{"formula": "monoclinic Os2TlKO8", "sg": "C2/m", "xc": "hybrid DFT (HSE06)", "maximum absolute site-projected moment within Os spheres [μ_B]": 0.31, "maximum absolute site-projected moment within O spheres [μ_B]": 0.11}